W contact on InP(110) by r2SCAN with HSE06 band edges (remark: this method failed a lab check: a barrier's change between two contacts on one III–V crystal; this method failed a lab check: a barrier's change between two nitrides or other such compounds on Si or Ge) -> n-type Schottky barrier 0.36 eV, p-type Schottky barrier 0.98 eV